Computed values

crystal; symmetry; case; functional; remark; result
Hf₂Mn₃Ir; R-3m; -; HSEsol; not the ground state; magnetic moment per atom 1.38 μ_B/atom
Ga3NSb2; I-4m2; on the lattice of In3NSb2; AM05; -; DOS near E_F (about ±0.2 eV) 0.321 states/eV per atom